Simulation summary

gas-phase oxidative addition Rh(C2H4)Cp + HI → RhH(C2H4)CpI by ωB97X-D3(BJ) => entropy change of the reaction at 298 K and 1 bar -147.9 J/(mol K), ΣZPE(products) − ΣZPE(reactants) 15.4 kJ mol⁻¹
abstraction reaction GeH₄ + Cl → GeH₃ + HCl in the gas phase by ωB97X-D3(BJ) => entropy change of the reaction at 298 K and 1 bar 34.2 J/(mol K), ΣZPE(products) − ΣZPE(reactants) -7.5 kJ mol⁻¹
gas-phase oxidative addition WCp2 + H2O → WHCp2(OH) by ωB97X-D3(BJ) => entropy change of the reaction at 298 K and 1 bar -178.3 J/(mol K), ΣZPE(products) − ΣZPE(reactants) 12.2 kJ mol⁻¹
gas-phase reaction between WOCl₄ and HCl yielding the addition product W(OH)Cl₅ by ωB97X-D3(BJ) => entropy change of the reaction at 298 K and 1 bar -131.4 J/(mol K), ΣZPE(products) − ΣZPE(reactants) 11.3 kJ mol⁻¹